| formula | space group | case | theory | result |
|---|---|---|---|---|
| CdB2S6 | P21/c | - | PBE | net moment 0.00 μB per atom |
| RaAg2SnTe4 | I222 | - | r2SCAN+rVV10 | density 6.40 g/cm³; energy above competing phases 28 meV/atom; cohesive energy 3.30 eV/atom |
| La₂O₅Se₂Ti₂ | I4/mmm | - | HSE06 | calculated band gap 1.28 eV |
| LiBrO4·3H2O | P63mc | - | r2SCAN+D4 | net moment 0.00 μB per atom |
| Cu₂H₃Rb | Cmcm | - | r2SCAN | volume 15.7 Å³ per atom |
| ScPtGa4 | Cmcm | no spin | r2SCAN | density 8.35 g/cm³; cohesive energy 4.12 eV/atom; states at Fermi level 0.261 per eV per atom |
| BFNaO₄P | P2₁ | - | r2SCAN | net moment 0.00 μB per atom |
| CsK(ClO4)2 | P4 | - | HSE06 | net moment 0.00 μB per atom |